DFT results

Crystal & System & Functional & Remark & Isotropic ²⁹Si hyperfine coupling a [MHz] & Axial ²⁹Si hyperfine coupling b (A∥ = a + 2b) [MHz] \\
\hline
Si & nearest-neighbor Au_Si–N_Si pair, charge +1, spin 1/2, about C1 symmetry, nucleus: Si with 3 Si at 2.32 to 2.37 Å and 1 Au at 2.42 Å, 4.07 Å from the atom with the most spin & r²SCAN on HSE06 geometries & the isotropic part lacks core polarization & -58.5 & -20.2 \\